rearranged amorphous Si₃N₄ with F and NH, one impact of a neutral 15 eV Ar atom, 0° incidence (along the normal), aimed 0.1 Å from the top Si atom, passing an F 0.6 Å above the top at 0.69 Å and an Si 0.8 Å below the top at 0.10 Å, slab temperature 0 K
functional: r2SCAN molecular dynamics
remark: one trajectory, not a mean; a learned potential made the glass
greatest depth of the Ar (below the host's highest atom, negative above it): -0.80 Å
closest approach of the projectile to any F atom: 1.74 Å
closest approach of the projectile to any N atom: 2.21 Å
closest approach of the projectile to any Si atom: 2.46 Å
greatest recoil energy of any of the slab's Si atoms: 1.73 eV
greatest recoil energy of any of the slab's N atoms: 0.74 eV